Computed values

Crystal	Case	Method	Remark	Result
near-interface oxygen vacancy in a-HfO2/a-SiO2	1.5 Å into the amorphous SiO2 from interface 1	HISS	one site in one model; the carrier is trapped on other atoms nearby; the same calculation in HSE06 missed its lab check	Et − Ev (0/-1), a-HfO2 5.91 eV; Et − Ev (-1/-2), a-HfO2 6.04 eV
interstitial O near the interface of amorphous HfO2 on amorphous Al2O3	5.1 Å into the amorphous Al2O3 from interface 2, bonded to 2 O at charge +2, bonded to 3 Al at charge -2	TASK	one site in one model; one charge is only metastable; the glass itself may hold the carrier; includes a wider rearrangement of the stack; the defect moves or rebonds away from this site; not converged with the cell's size; the same calculation in HSE06 missed its lab check	Et − Ev (-1/-2), a-HfO2 0.16 eV